DFT results

1. gas-phase abstraction Si(CH3)3(N(CH3)2) + NH2 → Si(CH2)(CH3)2(N(CH3)2) + NH3: ωB97X-D3(BJ) new N–H bond length in the second product 1.01 angstrom, N–H Mayer bond order in the second product (new bond) 1.00, Hirshfeld charge of the nitrogen atom in the second product -0.33 e